First-principles data

[r²SCAN+rVV10] bare TiN(100) surface, MoOCl4 adsorbed on a full inhibitor layer of acetylacetone (enol) (bound by Hacac → C5H7O2* + ½ H2; 3.4 per nm²), 1.78 nm² supercell (remark: its electronic state is in doubt; the adsorbed precursor is ionized, so this holds only at about one per cell): shortest distance from the molecule's Mo to an inhibitor's H = 2.98 Å, height of the precursor's Mo above the undisturbed layer's top heavy atom = 3.1 Å, net Bader charge of the adsorbed molecule = -0.90 e
[r²SCAN+rVV10] bare (110) face of molybdenum, MoO2Br2 adsorbed on a full inhibitor layer of bis(dimethylamino)dimethylsilane (bound by SiMe2(NMe2)2 → SiC6H17N2* + ½ H2; 2.0 per nm²), 1.54 nm² supercell (remark: it binds more strongly between the inhibitors; the adsorbed precursor is ionized, so this holds only at about one per cell): shortest distance from the molecule's Mo to an inhibitor's H = 2.86 Å, height of the precursor's Mo above the undisturbed layer's top heavy atom = 0.4 Å, net Bader charge of the adsorbed molecule = -0.85 e
[r²SCAN+rVV10] a-Al2O3 (7.2 OH/nm²), tricarbonyl(cycloheptatriene)molybdenum adsorbed on a full inhibitor layer of aniline (bound by aniline + OH* → C6H6N* + H2O; 4.5 per nm²), less one molecule per cell,, 1.11 nm² supercell (remark: one patch of a glass that a learned potential made; the slab has a lower form): shortest distance from the molecule's Mo to an inhibitor's H = 3.15 Å, height of the precursor's Mo above the undisturbed layer's top heavy atom = 2.7 Å, net Bader charge of the adsorbed molecule = -0.01 e